ordered Ge0.25Sn0.75O2 (C2/m) was studied in GGA-PBEsol, where its V/N equals 11.5 Å³ per atom.

CuAsTe (P-3m1) was studied in GGA-PBEsol, where its V/N equals 24.4 Å³ per atom.

LiRh2Al (Fm-3m) was studied in GAM, where its V/N equals 13.1 Å³ per atom.

rhombohedral BiAlO3 (R3c) ((11-20) biaxial strain, ε = +0.8%) was studied in GGA-PBEsol, where its V/N equals 11.1 Å³ per atom.